DFT-LDA predicts that CoPt2NiSi4 (space group Pm) (+4.5% biaxial (001) strain at constant perpendicular cell length) has an electronic DOS in a window of about ±0.2 eV centered on the Fermi energy of 0.353 states/eV per atom.
PBE+U gives NaMn2PbF9 (space group C2/c) a total magnetic moment per atom of 0.6 μB per atom.
PBE+U gives EuPt2Ge2 (space group P21/c) a total magnetic moment per atom of 1.4 μB per atom.
PBE0@PBE predicts that AlBNP (space group P-6m2) (+3% axial strain in the [11-20] direction) has a calculated band gap of 1.0 eV.
SevenNet-0 (machine-learned potential) predicts that MnFe2CoB2 (space group Cm) has a bulk modulus of 189 GPa.
GGA-PBEsol gives CaHgIn10 (space group P6/mmm) an electronic DOS in a window of about ±0.4 eV centered on the Fermi energy of 0.512 states/eV per atom.
rev-vdW-DF2 predicts that TaSn3S7Se (space group P3m1) has an E_f of -0.6 eV per atom.
PBE+U predicts that Li3Co3OF7 (space group Cm) has a largest local magnetic moment (spin contribution) of 2.760 μB.
GGA-PBE predicts that ordered Cd0.5Zn0.5S (space group R3m) (-1.6% axial strain in the [0001] direction) has a direction-averaged hole mass mh (harmonic mean) of 0.347 m_e.
TPSS predicts that ordered W0.25Mo0.75 (space group Pmma) (+1.2% axial strain in the [001] direction) has a calculated band gap of 0.0 eV.
DFT-LDA gives Cu2AlGaO4 (space group Imm2) (biaxial ε∥ = +1%, (001) plane) a conduction-band effective mass of 0.53 m_e.
r²SCAN predicts that LiFeNbO4 (space group P4322) has a total magnetic moment per atom of 0.0 μB per atom.